Simulation summary

- Pbcn-phase Hf₀.₇₅Zr₀.₂₅O₂ with Mg substituting 3.12% of the cations, compensated by O vacancies at 1.56% of O sites, zero external stress, random alloy modelled by one Hf₂₃Zr₈MgO₆₃ SQS: r2SCAN+rVV10 effective coordination of Mg atoms 4.9, mean bond length around Mg 2.036 angstrom, effective coordination of Hf atoms 5.8, mean bond length around Hf 2.078 angstrom, effective coordination of Zr atoms 5.6, mean bond length around Zr 2.089 angstrom